Calculated properties

crystal & space group & case & theory & remark & result & experiment \\
\hline
Y3Au3Sb4 & I-43d & - & DFT-r2SCAN & - & ε$_∞$ (r2SCAN) 22.46 & - \\
Fe$_4$TbB & #191 & - & DFT-r2SCAN & 4f moments left out & maximum local magnetic moment 2.79 Bohr magnetons; net magnetization 1.24 T; Fermi-level spin polarization magnitude 11 %; E(lowest non-FM order) − E(FM) 25 meV per magnetic atom & - \\
Bi$_4$As$_2$S$_3$ & #164 & - & r2SCAN+rVV10 & - & cell volume per atom 27.1 Å³ per atom & - \\
AlZr$_4$N$_2$ & #194 & - & DFT-r2SCAN & the magnetic order is undecided & total magnetic moment per atom 0.08 μB per atom & - \\
WC-type MoN & P-6m2 & - & DFT-r2SCAN & - & elongation of the crystal's equilibrium form 1; flatness of the Wulff polyhedron 1.09; percentage of total facet area from the dominant form in the equilibrium morphology 37 %; average surface energy of the equilibrium crystal shape 1.75 J/m²; formation energy of a 5 nm nanoparticle -0.267 eV per atom; Wulff crystal sphericity 0.96 & - \\
Pd$_7$Se$_4$ & #18 & (001) face & RPBE & - & RPBE ΔE$_{ads}$(*H) -0.16 eV; RPBE ΔE$_{ads}$(*S) -0.22 eV; ΔE_H* − ΔE_S* (RPBE) 0.07 eV & - \\
La$_2$N$_2$S & #15 & - & r2SCAN+rVV10 & - & formation energy -1.85 eV per atom & - \\
Ti$_6$C$_2$N & #136 & - & DFT-r2SCAN & - & computed energy band gap 0.00 eV & - \\
BiIn2O5 & C2/c & - & DFT-r2SCAN & - & cell volume per atom 14.1 Å³ per atom & - \\
La5Sn4 & Pnma & (010) surface & DFT-r2SCAN & - & work function Φ 4.14 eV & - \\
Bi$_2$TeSe$_6$ & #12 & (110) face & r2SCAN+D4 & - & specific surface energy 0.15 J/m² & - \\
Tc$_2$MoTi & #225 & (210) face & r2SCAN+rVV10 & - & specific surface energy 3.69 J/m² & - \\
AuIrBa$_6$ & #12 & (010) face & RPBE & - & RPBE ΔE$_{ads}$(*H) -0.36 eV & - \\
Mn$_3$V$_3$Si$_2$ & #155 & (10$\bar{1}$4) face, NM calculation & DFT-r2SCAN & - & work function Φ 4.33 eV & - \\
RhAs2 & P21/c & - & DFT-HSE06 & - & computed energy band gap 0.73 eV & optical gap = 1.15 eV (300 K, direct) \\
strontium orthogermanate (Sr$_2$GeO$_4$) & #33 & - & DFT-r2SCAN & - & depth of the in-gap state of the self-trapped hole 2.84 eV; self-trapping energy for holes 1.09 eV & - \\